Calculated properties

The reaction MeSO3H → CH3O3S* + H* (by C-H scission; MeSO3H = methanesulfonic acid) on clean copper (111) surface (A = 0.88 nm² per cell) was studied in r²SCAN+rVV10, where its C–H separation at the saddle point for the bond that breaks equals 1.65 angstrom and its lower bound on the imaginary frequency of the transition state equals 1080 cm^-1.